Calculated properties

When a Si monovacancy near the SiO2/Si(001) interface (model 3) (4.8 Å into the Si from interface 2, Si coordination 4) is calculated with hybrid DFT (HSE06) (remark: one site in one model; a nearby site is lower; a lower state of another sort isn't counted; not converged with the cell's size; this method missed its lab check), the +1/0 CTL with respect to the VBM of Si is 0.02 eV, the thermodynamic transition level (+1/0), energy below the conduction band minimum of Si is 1.10 eV, the ε(+1/0) − E_VBM, a-SiO2 is 4.18 eV and the thermodynamic transition level (+1/0), energy below the conduction band minimum of amorphous SiO2 is 3.29 eV.

We ran HISS on the oxygen vacancy with added fluorine near the interface between HfO2 and (001) silicon (0.3 Å into the amorphous HfO2 from interface 1, the upper (001) face of Si against HfO2) (remark: one site in one model; a metastable level in HSE06; the same calculation in HSE06 missed its lab check) and found that its 0/-1 CTL with respect to the VBM of Si is 1.04 eV.